| formula | space group | system | functional | computed energy gap [eV] | experimental value |
|---|---|---|---|---|---|
| In2Si2S3O3 | P1 | - | mTASK | 2.81 | - |
| Pt2S2Se4Zr | C2/m, #12 | - | r2SCAN+SOC | 0.77 | - |
| SiO2 | C2 | +0.75% uniaxial strain along [100] | PBEsol | 5.74 | unstrained SiO2 (phase not stated): band gap = 9.0 eV (300 K) |
| Be2GeP4Ti | I-4, #82 | at the lattice parameters of Be2GeSiP4 | HSE06 | 1.46 | - |
| F6KNaTi | P312, #149 | (10-10) in-plane biaxial strain of +1% | PBEsol | 5.15 | - |
| normal spinel Al2MgO4 | - | (110) in-plane biaxial strain of -1% | HSE06 | 7.28 | - |
| AlHPRb | P6_3mc, #186 | - | rev-vdW-DF2 | 2.24 | - |
| Cd2HgSeTe2 | Imm2, #44 | - | revTPSS | 0.22 | - |
| Al7Ti | P2/m, #10 | - | HSE06 | 0.00 | - |
| Se3TeZn4 | Pmm2, #25 | - | SOGGA11-X | 3.93 | - |
| PbS2Sn | Amm2, #38 | - | HSE06 | 1.04 | PbS2Sn (Pnma): optical gap = 1.05 eV |
| AgCu3Ni | Imm2, #44 | (001) in-plane biaxial strain of +3% | HSE06 | 0.00 | - |
| sphalerite SeZn | - | - | rSCAN | 1.84 | band gap = 2.82 eV (zincblende, direct) |
| BaNb2O8Ti | P-3m1, #164 | -1.5% [11-20] uniaxial strain | HSE06 | 4.53 | - |
| GaLi2ScTe4 | I-4, #82 | - | HSE06 | 2.24 | - |
| Ti2Li | I4/mmm | - | HISS | 0.00 | - |
| BaOPb2Sb2Sr | Imm2, #44 | - | PBEsol | 0.20 | - |
| Au4NaP2Rb | I-4, #82 | - | ωB97X | 4.67 | - |
| A15 AuV3 | - | (001) in-plane biaxial strain of -2.4% | PBEsol+SOC | 0.00 | unstrained AuV3 (A15, Pm-3n): band gap = 0 eV (a metal, no gap) |
| kesterite Cu2ZnSnSe4 | I-4 | at 4.5 GPa | LDA | 0.00 | Cu2ZnSnSe4 (kesterite, I-4) at ambient pressure: band gap = 1.05 eV (direct, at zone centre, diffuse reflectance and transmission) |
| HfNiS4Zr | Cm, #8 | (001)-plane biaxial strain: +2%, cell clamped out of plane | LAK | 0.42 | - |
| Hf2S2Se4Zr | C2/m, #12 | (001) in-plane biaxial strain of -3% | DD-RSH-CAM | 0.96 | - |
| AgCl6Ta | R-3, #148 | (0001) in-plane biaxial strain of -0.75% | r2SCAN | 2.24 | - |
| W2P | I4/mcm | on the lattice of W2B | HSE12s | 0.00 | - |
| LaMo5 | P4/mmm, #123 | - | PBEsol+DMFT | 0.00 | - |
| Al4As4CdS | R3m, #160 | (0001) in-plane biaxial strain of +1.5% | HSE06 | 2.35 | - |
| HfO2 | C2/m | - | DD-r2SCANH | 7.50 | HfO2 (phase not stated): band gap = 6.0 eV (gate oxide) |
| Mo2SSe3 | C2/m, #12 | at the lattice parameters of Zr2SSe3 | HSE03 | 0.00 | - |
| AlC2Ta3 | P6_3/mmc, #194 | uniaxially strained by +1.5% along [0001], zero transverse strain | PBEsol | 0.00 | - |
| Pb5SeTe4 | C2/m, #12 | - | HSE06 | 1.08 | - |
| Au2Br6GeSn | R-3, #148 | - | WC | 1.07 | - |
| YSc5Al4 | P4/mmm | - | PBEsol | 0.00 | - |